First-principles data

Within r²SCAN, MgTi2CrPt4 (I4/mmm) is found to have a volume per atom of 15.2 Å3/atom.
ThFeAl (P-62m) was studied in r²SCAN, where its E_f equals -0.19 eV per atom.
Within r²SCAN, LiPtGe (P4/nmm) is found to have an E_f of -0.54 eV per atom.
Within r²SCAN, CsV3Bi4Se (P6/mmm) is found to have a ρ_calc of 7.44 g/cc, an E_coh of 3.22 eV per atom and a density of states at the Fermi level of 0.359 per eV per atom.
Experimentally, Tl6PbI10 (P-62c) has a density of 6.87 g/cm³. Within r2SCAN+rVV10, Tl6PbI10 (P-31c) is found to have a ρ_calc of 6.99 g/cc, an energy above the convex hull of competing phases of -18 meV per atom and an E_coh of 2.54 eV per atom.
TlTaSe3 (P63mc) was studied in HSE06, where its magnetic moment equals 0.00 Bohr magnetons per atom.
Li3PaSe4 (I-43m) was studied in r2SCAN+rVV10, where its magnetic moment equals 0.00 Bohr magnetons per atom.
Within DD-r2SCANH with spin-orbit coupling, RbSrCl3 (Pnma) is found to have a theoretical band gap of 8.87 eV.